Calculated properties

* SnPtS2Te2 (space group P3m1), Ga substituting for Sn, 25% Ga: r2SCAN-L mean density of states in a window of roughly ±0.4 eV centred on EF 0.214 states/eV per atom
* Zn8Ag3Sc (space group P3m1): HSE03 mean density of states in a window of roughly ±0.4 eV centred on EF 0.308 states/eV per atom
* Ti3Ge (space group Cmcm): r2SCAN+D3(BJ)-ATM formation energy per atom -0.5 eV atom⁻¹
* Ag2GaBO4 (space group I-4), (100) surface, 4.8 Å film: PBEsol γ_surf 0.7 J/m^2